Computed values

Within r2SCAN meta-GGA, Y2ScInN4 [Cmmm, No. 65] (-3% uniaxial strain along [010]) is found to have a longest distance from In to its first shell of neighbours of 2.459 Å and a mean transverse strain of 0.895 %.